optB88-vdW//rev-vdW-DF2 run on reaction Al(hfac)Cl* → Al(hfac)* + Cl* on Al/Cu-terminated θ-CuAl2(101), hfac: hexafluoroacetylacetonate (remark: the same calculation in rev-vdW-DF2 missed its lab check) finished: forward barrier E_a,fwd, referenced to the adsorbed reactant = 0.61 eV
r2SCAN+rVV10//rev-vdW-DF2 run on reaction Ni(iPr-amd)2* → Ni(CH3CH(CH3)NC(CH3)NC(CH3)CH3)(iPr-amd)* + H* on Al/Ni-terminated NiAl(110) precovered with 0.6 iPr-amd per nm², 1.64 nm² cell, iPr-amd: N,N'-diisopropylacetamidinate (remark: the same calculation in rev-vdW-DF2 missed its lab check on clean surfaces' barriers; the layer rearranges into a higher form than its reference, and a lower one may exist) finished: forward barrier E_a,fwd, referenced to the adsorbed reactant = 1.31 eV
RPBE//rev-vdW-DF2 run on the reaction Zr(C2H5)Cl3* → Zr(C2H4)Cl3* + H* on Al-terminated D023-ZrAl3(110) (remark: the barrier may be too low, as DFT didn't follow the whole path) finished: forward barrier E_a,fwd, referenced to the adsorbed reactant = 0.61 eV
r2SCAN+rVV10//rev-vdW-DF2 run on reaction SiH3CH3* → CH3* + SiH3* on Ni-terminated δ-Ni2Si(100) (axes b < a < c) precovered with 2.9 PF3 per nm², periodic surface cell of 1.05 square nanometres (remark: the same calculation in rev-vdW-DF2 missed its lab check on clean surfaces' barriers; it may split as it lands; the barrier may be too high, as the path starts above the reactants' lowest state; the layer rearranges into a higher form than its reference, and a lower one may exist) finished: forward barrier E_a,fwd, referenced to the adsorbed reactant = 1.30 eV
optB88-vdW//rev-vdW-DF2 run on *OCHCC(O)O → *CHCC(O)O + *O over Ir(100) (remark: the same calculation in rev-vdW-DF2 missed its lab check; the barrier may be too low, as DFT didn't follow the whole path) finished: forward barrier E_a,fwd, referenced to the adsorbed reactant = 1.05 eV
rev-vdW-DF2 run on reaction Al(EtCp)Cl2* → Al(EtCp)Cl* + Cl* on Al-terminated Ni2Al3(10-11) (remark: this method missed its lab check) finished: forward barrier E_a,fwd, referenced to the adsorbed reactant = 0.22 eV, E_TS relative to the gas-phase reactant = -2.29 eV
optB88-vdW//rev-vdW-DF2 run on the reaction O2* → 2 O* on Rh(111) precovered with 1.3 hfac per nm², 1.57 nm² cell, hfac: hexafluoroacetylacetonate (remark: the same calculation in rev-vdW-DF2 missed its lab check on clean surfaces' barriers) finished: forward barrier E_a,fwd, referenced to the adsorbed reactant = 0.14 eV, reverse activation barrier from the separately adsorbed products = 2.75 eV
optB88-vdW//rev-vdW-DF2 run on surface reaction SiH3Cl* → SiH3* + Cl* over CoSi(100) (Co/Si termination) at an acac coverage of 2.6 per nm², 1.56 nm² cell, acac: acetylacetonate (remark: the same calculation in rev-vdW-DF2 missed its lab check on clean surfaces' barriers; the barrier may be too high, as the path starts above the reactants' lowest state) finished: forward barrier E_a,fwd, referenced to the adsorbed reactant = 0.64 eV, reverse activation barrier from the separately adsorbed products = 0.65 eV, E_TS relative to the gas-phase reactant = 0.07 eV
rev-vdW-DF2 run on reaction Hf(NH3)CpCl3* → Hf(NH3)CpCl2* + Cl* on Hf/N-terminated HfN(100) (remark: this method missed its lab check; an adsorbate's ring lies on the surface, and has nearly left its metal) finished: forward barrier E_a,fwd, referenced to the adsorbed reactant = 0.63 eV
r2SCAN+rVV10//rev-vdW-DF2 run on dissociation of adsorbed Si2H6 into adsorbed SiH3SiH2 and H on the Br-covered, Si-terminated NbSi2(10-12) surface (6.5 Br nm⁻²), periodic surface cell of 1.53 square nanometres (remark: the same calculation in rev-vdW-DF2 missed its lab check on clean surfaces' barriers; the surface itself rearranges; an adsorbed state may be short-lived; the saddle has no imaginary mode on a rigid slab; DFT didn't follow the whole path) finished: forward barrier E_a,fwd, referenced to the adsorbed reactant = 0.70 eV
RPBE//rev-vdW-DF2 run on reaction RhCl3* → RhCl2* + Cl* on Si-terminated MnP-type RhSi(011) (axes b < a < c) precovered with 8.2 I per nm², periodic surface cell of 1.58 square nanometres (remark: the layer rearranges into a higher form than its reference, and a lower one may exist; the saddle has no imaginary mode on a rigid slab) finished: forward barrier E_a,fwd, referenced to the adsorbed reactant = 0.53 eV
RPBE//rev-vdW-DF2 run on N2H4* → NH2NH* + H* on Mo(110) already carrying 1.8 × 10¹⁴ CH2CHCHCH2/cm², periodic surface cell of 1.12 square nanometres (remark: the layer has a lower arrangement that the search missed) finished: forward barrier E_a,fwd, referenced to the adsorbed reactant = 0.52 eV, reverse activation barrier from the separately adsorbed products = 1.70 eV, change in transition-state energy from the clean surface, with both energies relative to the gas = 0.28 eV
r2SCAN+rVV10//rev-vdW-DF2 run on reaction CO* → C* + O* on Si-terminated NiSi2(111) precovered with 7.8 CO per nm², periodic surface cell of 1.15 square nanometres (remark: the same calculation in rev-vdW-DF2 missed its lab check on clean surfaces' barriers; the surface itself rearranges; an adsorbed state may be short-lived; the layer has a lower arrangement that the search missed; the layer is metastable) finished: forward barrier E_a,fwd, referenced to the adsorbed reactant = 1.53 eV
RPBE//rev-vdW-DF2 run on the reaction Ru(EtCp)2* → Ru(cyclo[C(CHCH3)CHCHCHCH])(EtCp)* + H* on Al-terminated RuAl(100) precovered with 4.3 C2H5 per nm², 1.61 nm² cell (remark: the reactant is unbound in this method, so this means little) finished: forward barrier E_a,fwd, referenced to the adsorbed reactant = 2.23 eV
r2SCAN+rVV10//rev-vdW-DF2 run on reaction Ru(hfac)2(CO)2* → Ru(hfac)2(CO)* + CO* on Ru(0001) precovered with 12.6 Si per nm², 1.59 nm² cell, hfac: hexafluoroacetylacetonate (remark: the same calculation in rev-vdW-DF2 missed its lab check on clean surfaces' barriers; an adsorbed state may be short-lived; the layer has a lower arrangement that the search missed; the surface itself rearranges; the search may have missed a lower arrangement of the layer) finished: forward barrier E_a,fwd, referenced to the adsorbed reactant = 1.05 eV
rev-vdW-DF2 run on reaction Al(C2H5)3* → Al(C2H5)2* + C2H5* on Al/Sc-terminated Al3Sc(111) precovered with 2.5 Me-amd per nm², 2.03 nm² cell, Me-amd: N,N'-dimethylacetamidinate (remark: this method missed its lab check on clean surfaces' barriers; the layer rearranges into a higher form than its reference, and a lower one may exist) finished: forward barrier E_a,fwd, referenced to the adsorbed reactant = 0.78 eV, E_TS relative to the gas-phase reactant = 0.00 eV